formula, symmetry, system, theory, remark, result
tetragonal RbInS₂, No. 140, "neutral S-site vacancy, supercell size: 32 atoms, reference: pure elements", PET-OMat-S (machine-learned potential), -, formation energy E_f 2.37 eV
orthorhombic ordered Zr₀.₅Ti₀.₅FeH, No. 38, -, MACE-MPA-0 (machine-learned potential), without LO-TO splitting, highest Γ-point phonon frequency 1184 cm⁻¹
(110) orthorhombic ordered Zr₀.₅Ti₀.₅O₂ surface, No. 26, slab thickness = 3.6 Å, GGA-PBE, -, surface energy σ 0.35 J m⁻²
Nb3V, Pmma, "(100) surface, 8.0 Å film", GGA-PBEsol, -, WF 3.68 eV